Computed values

CoNi [C2/m], (001) surface, t_film = 7.5 Å by DFT-r2SCAN -> magnetic moment 1.29 μB/atom
AgBC4N4 [P-43m] by evGW0@PBEsol -> onset of strong absorption (10 per μm) 8.163 eV, reflectance at 589 nm 4.021 %, refractive index at 589 nm 1.502, extinction coefficient at 589 nm 0.000, refractive index at 193 nm 1.660, extinction coefficient at 193 nm 0.000
LiCl [F-43m], (110) surface, 11.5 Å film by DFT-r2SCAN -> electron affinity 1.26 eV
CaScSe2 [P4/nmm], (100) surface, t_film = 9.9 Å by DFT-HSE06 -> calculated band gap 0.00 eV
La4SnPbO10 [P2/m] by DFT-HSE06 -> bulk modulus 154 GPa
ScAgGa [P-6m2] by optB88-vdW -> density of states within about 0.4 eV of the Fermi level 0.669 states/eV per atom
TaMn2S6, arsenic at the sulfur position (next to 2 Mn and 1 Ta) in a sheet, sublattice concentration 1/18 by DFT-PBEsol -> density of states within about 0.4 eV of the Fermi level 0.410 states/eV per atom, spin polarisation near the Fermi level -40.35 %, net spin moment of the cell 13.95 μB, largest spin moment on one atom 2.407 μB
Ta2NbSb [P42/mmc], neutral antimony-site vacancy, 32-atom host supercell, chemical potentials taken from the elemental phases by vdW-DF3-opt2 (remark: doubtful: it includes the strain energy of another functional's geometry) -> formation energy 4.91 eV
ZnHg3SSeTe2 [Fmm2] by Stillinger-Weber (force field) -> transverse speed of sound in a polycrystal 1.556 km/s, elastic Debye temperature 170.4 K
Ca4Mg [Cc] by r2SCAN+D3(BJ) -> density of states within about 0.4 eV of the Fermi level 1.042 states/eV per atom
AcPtI, Br substituting for I in a sheet, 12.5% Br by DFT-r2SCAN -> ionization potential 4.94 eV
In5As4Sb [Imm2], (100) surface, 6.6 Å film by PET-OMAD-S (machine-learned potential) -> surface energy 0.51 J/m2
iron(II) selenate (FeSeO4) [Pmn21], (100) surface, t_film = 11.9 Å by HSE12 (remark: not the ground state; doubtful: the cell isn't fully relaxed) -> largest spin moment on one atom 3.603 μB
MgAg3In3 [R-3], (0001) surface, 11.1 Å film by r2SCAN+SOC -> work function 4.23 eV
Ac2FeN3 [Immm], titanium at the iron position, sublattice concentration 1/6 by DFT-r2SCAN (remark: doubtful: the moment doesn't fit the electron count, so bands are partly filled on this k-mesh) -> net spin moment of the cell 2.445 μB, largest spin moment on one atom 2.607 μB
BaSrRhGe [R3m] by SG4 -> density of states within about 0.4 eV of the Fermi level 0.917 states/eV per atom